{"compound": "La₂MgPt₂", "space_group": "P4/mbm", "method": "DFT-r2SCAN", "density of states within about 0.4 eV of the Fermi level [states/eV per atom]": 0.695}
{"compound": "Hf2ZrAgN", "space_group": "P4/mmm", "system": "neutral Hf-on-Zr antisite, 30-atom cell", "method": "DFT-r2SCAN", "density of states within about 0.4 eV of the Fermi level [states/eV per atom]": 0.480}
{"compound": "L12 NbRu₃", "system": "Re-for-Nb substitution (Re_Nb), on 1 of 8 sublattice sites", "method": "DFT-PBEsol", "density of states within about 0.4 eV of the Fermi level [states/eV per atom]": 1.030}
{"compound": "Al₃Mo₂Zn₉", "space_group": "P-3m1", "method": "HISS", "density of states within about 0.4 eV of the Fermi level [states/eV per atom]": 0.221}
{"compound": "Pd9NiSn2", "space_group": "P4/mmm", "system": "Al substituting for Sn, 1 in 4", "method": "DFT-HSE06", "density of states within about 0.4 eV of the Fermi level [states/eV per atom]": 0.465, "spin polarisation near the Fermi level [%]": -23.76, "largest spin moment on one atom [μB]": 1.457}
{"compound": "Cu₂Te₃Zr", "space_group": "C2/m", "system": "Br-for-Te substitution (Br_Te) (next to 2 Cu and 2 Zr), on 1 of 12 sublattice sites", "method": "DFT-PBEsol", "remark": "doubtful: it relaxed to a cell whose proportions differ from the given one's by over 8%", "density of states within about 0.4 eV of the Fermi level [states/eV per atom]": 0.261}
{"compound": "AuFe₂Rh", "space_group": "P4/mmm", "system": "Ga-for-Au substitution (Ga_Au), on 1 of 8 sublattice sites", "method": "vdW-DF2", "density of states within about 0.4 eV of the Fermi level [states/eV per atom]": 0.899, "spin polarisation near the Fermi level [%]": -34.01, "net spin moment of the cell [μB]": 50.19, "largest spin moment on one atom [μB]": 2.775}
{"compound": "Ge6SiC", "space_group": "P1", "method": "DFT (LDA)", "density of states within about 0.4 eV of the Fermi level [states/eV per atom]": 0.119}
{"compound": "Co₃CuS₈", "space_group": "R-3", "system": "Se-for-S substitution (Se_S) (next to 3 Co and 1 S), on 1 of 16 sublattice sites", "method": "MS-B86bl", "density of states within about 0.4 eV of the Fermi level [states/eV per atom]": 0.550}
{"compound": "Al₂CGa", "space_group": "P6₃/mmc", "system": "Si-for-Ga substitution (Si_Ga), dopant: Si, 25%", "method": "DFT-HSE06", "density of states within about 0.4 eV of the Fermi level [states/eV per atom]": 0.155}
{"compound": "HfNi₄Pt", "space_group": "F-43m", "system": "Pd-for-Ni substitution (Pd_Ni), on 1 of 16 sublattice sites", "method": "OFR2", "density of states within about 0.4 eV of the Fermi level [states/eV per atom]": 1.071}
{"compound": "NiSi₃Sr₂", "space_group": "Pmm2", "method": "DFT-HSE06", "density of states within about 0.4 eV of the Fermi level [states/eV per atom]": 0.275}
{"compound": "Hf3Rh3Ni2B", "space_group": "P-62m", "system": "neutral Ni-on-Hf antisite, 27-atom cell", "method": "BEEF-vdW", "density of states within about 0.4 eV of the Fermi level [states/eV per atom]": 0.517}
{"compound": "NbSe₆Sn₂Te₂Zr", "space_group": "Pm", "method": "rev-vdW-DF2", "density of states within about 0.4 eV of the Fermi level [states/eV per atom]": 0.327, "energy of mixing from ZrNbSn2Te8 and ZrNbSn2Se8 in the Pm structure [meV/atom]": 2.860}
{"compound": "2H-NbS₂", "space_group": "P6₃/mmc", "method": "vdW-DF-cx", "density of states within about 0.4 eV of the Fermi level [states/eV per atom]": 0.710}
{"compound": "Se₅V", "system": "Ti-for-vanadium substitution (Ti_V) in a sheet, on 1 of 6 sublattice sites", "method": "DFT-PBEsol", "remark": "doubtful", "density of states within about 0.4 eV of the Fermi level [states/eV per atom]": 0.281}
{"compound": "Ga₄InLa₂Pd₃", "space_group": "C222", "system": "Pb-for-Ga substitution (Pb_Ga) (site 1 of 3), on 1 of 12 sublattice sites", "method": "DFT-r2SCAN", "density of states within about 0.4 eV of the Fermi level [states/eV per atom]": 0.507}
{"compound": "Co₃La₇Y", "space_group": "P3", "method": "BLYP", "density of states within about 0.4 eV of the Fermi level [states/eV per atom]": 1.200}
{"compound": "ordered Hf₀.₅Zr₀.₅NbN₂", "space_group": "C2/m", "system": "F-for-N substitution (F_N) (next to 2 Hf, 3 Nb and 1 Zr), dopant: F, 12.5%", "method": "DFT-PBEsol", "density of states within about 0.4 eV of the Fermi level [states/eV per atom]": 0.322}
{"compound": "As₂BaCuMg", "space_group": "I-4m2", "method": "DFT-PBEsol", "density of states within about 0.4 eV of the Fermi level [states/eV per atom]": 0.423}
{"compound": "Ca₃Ga₃PtSn₂", "space_group": "P31m", "system": "neutral vacant Sn site (Va_Sn), 27-atom supercell", "method": "DFT-r2SCAN", "density of states within about 0.4 eV of the Fermi level [states/eV per atom]": 0.332}
{"compound": "L12 Co₃Ta", "space_group": "Pm-3m", "method": "vdW-DF2", "density of states within about 0.4 eV of the Fermi level [states/eV per atom]": 1.165}
{"compound": "FeMn₅Ni₆", "space_group": "C2/m", "method": "HSEsol", "density of states within about 0.4 eV of the Fermi level [states/eV per atom]": 0.318, "spin polarisation near the Fermi level [%]": -32.62, "largest spin moment on one atom [μB]": 3.755}
{"compound": "Ca₂Pt₃RhSn₄", "space_group": "P-4m2", "system": "neutral vacant Sn site (Va_Sn) (site 1 of 3), 30-atom supercell", "method": "DFT-r2SCAN", "density of states within about 0.4 eV of the Fermi level [states/eV per atom]": 0.497}
{"compound": "Ca2Nb3O8", "space_group": "C2/m", "method": "DFT-HSE06", "remark": "doubtful: a missing or small moment may come from starting with too little spin, or none", "density of states within about 0.4 eV of the Fermi level [states/eV per atom]": 0.169}
{"compound": "CaLa₂₇Zr₄", "space_group": "Pm-3m", "method": "HSEsol", "density of states within about 0.4 eV of the Fermi level [states/eV per atom]": 1.227}
{"compound": "CrMgPd₆", "space_group": "Pmmm", "system": "vanadium-for-Cr substitution, on 1 of 4 sublattice sites", "method": "BEEF-vdW", "density of states within about 0.4 eV of the Fermi level [states/eV per atom]": 0.960, "spin polarisation near the Fermi level [%]": 2.54, "largest spin moment on one atom [μB]": 3.172}
{"compound": "Co3NiCu3", "space_group": "R3m", "method": "DFT-PBEsol", "density of states within about 0.4 eV of the Fermi level [states/eV per atom]": 0.950, "spin polarisation near the Fermi level [%]": -61.18, "largest spin moment on one atom [μB]": 1.638}
{"compound": "NbRh", "space_group": "P4/mmm", "method": "HISS", "density of states within about 0.4 eV of the Fermi level [states/eV per atom]": 0.711}
{"compound": "Cu₅Pd₅Y₂", "space_group": "Pmmm", "system": "Cd-for-Pd substitution (Cd_Pd) (next to 4 Cu, 5 Pd and 3 Y), on 1 of 10 sublattice sites", "method": "r2SCAN+rVV10", "density of states within about 0.4 eV of the Fermi level [states/eV per atom]": 0.364}
{"compound": "Rh₉Sc₂Ta", "space_group": "P4/mmm", "system": "neutral vacant Ta site (Va_Ta), 48-atom supercell", "method": "DFT-PBEsol", "density of states within about 0.4 eV of the Fermi level [states/eV per atom]": 0.958}
{"compound": "Hf₄MgN₅", "space_group": "I4/m", "system": "neutral N self-interstitial (Nᵢ), 30-atom supercell", "method": "SG4", "density of states within about 0.4 eV of the Fermi level [states/eV per atom]": 0.185}